Simulation summary

## AgCu2BiF8 (I-4), neutral Cu vacancy (site 1 of 2), 24-atom cell
r²SCAN results
remark: doubtful
net spin magnetic moment per cell: 3 μB

## ScCrO3 (Pnma), neutral O vacancy (site 2 of 2), 40-atom cell
r²SCAN+rVV10 results
remark: not the ground state
net spin magnetic moment per cell: 24 μB
largest on-site spin moment: 2.579 μB

## ScTl2InBr6 (R3), S substituting for Br (site 2 of 2), 1 in 18
r²SCAN results
net spin magnetic moment per cell: 1 μB
largest on-site spin moment: 0.252 μB

## K4H2ClBr (P2/m), neutral F interstitial, 32-atom cell
PBEsol+D3 results
net spin magnetic moment per cell: 1 μB
largest on-site spin moment: 0.025 μB